Calculated properties

1. IrFe (R-3m), (0001) in-plane biaxial strain of +1.5%: PET-OMat-S (machine-learned potential) atomic volume 13.4 Å³ per atom
2. AuPd (R-3m), (0001) in-plane biaxial strain of +2.25%: BLYP atomic volume 18.1 Å³ per atom
3. Ga2InYN4 (Pmmm), under 5 GPa pressure: PET-MAD-S 1.6 (machine-learned potential) atomic volume 11.4 Å³ per atom
4. WPdSr2O6 (Fm-3m): DFT-r2SCAN atomic volume 13.4 Å³ per atom
5. InAlTi6C2 (Pmma), (100) in-plane biaxial strain of -1.5%: DFT-PBEsol atomic volume 14.2 Å³ per atom
6. SnCuAg2 (Pmm2): DFT-PBE atomic volume 17.9 Å³ per atom
7. W3TaO8 (Pmmm): DFT-PBE atomic volume 11.5 Å³ per atom
8. Al2SeS (P-6m2): DFT (LDA) atomic volume 22.4 Å³ per atom
9. CrInO3 (Pna21), (100) in-plane biaxial strain of +1.6%: MACE-MPA-0 (machine-learned potential) atomic volume 11.3 Å³ per atom
10. ZnCo6GeC2 (P4/mmm): DFT (LDA) atomic volume 9.7 Å³ per atom
11. Zn5Mg3O8 (Cm): MACE-MPA-0 (machine-learned potential) atomic volume 12.9 Å³ per atom
12. In4Te2SeS (Fmm2): DFT (LDA) atomic volume 27.7 Å³ per atom